Simulation summary

- CaAuIn in P$\bar{6}$2m: r²SCAN elastic constant C$_{11}$ 99.4 GPa, elastic constant C$_{12}$ 43.7 GPa, elastic constant C$_{13}$ 56.5 GPa, elastic constant C$_{33}$ 65.7 GPa, elastic constant C$_{44}$ 34.5 GPa